First-principles data

Crystal & Case & Functional & Remark & Ground-state q_Bader(O) [e] & O Bader charge (core-hole state, incl. hole charge) [e] \\
\hline
low-cristobalite SiO2 (101) facet terminated by single silanols at 4.9/nm² & surface O atom (bonded to H and Si, and to Hf of the adsorbate; level with the adsorbate-free surface's top heavy atom) beside the adsorbed product of the step O-Hf(NEt2)3* → O-HfH(NEt2)2* + EtN=CHMe (earlier: Hf(NEt2)4 binds at O-H and loses NEt2 as HNEt2), adsorbed at a surface density of 0.61 × 10¹⁴ per cm² & r2SCAN on r2SCAN+rVV10 geometries & the product may have lower forms & -1.48 & -0.91 \\